Within RPBE ΔSCF on r2SCAN+rVV10 geometries, a Zr atom (bonded to 4 Cl, and to 5 Cu of the surface) of intact adsorbed ZrCl4 on bare Cu(100) (coverage 0.99 per nm²) (remark: its lab check passed, but had no case like this; its calibration, in a metal, may not carry over; less sure for a transition metal in a compound) is found to have a core-level Zr 3d5/2 binding energy (from the Fermi level, calibrated to one measured line) of 180.41 eV.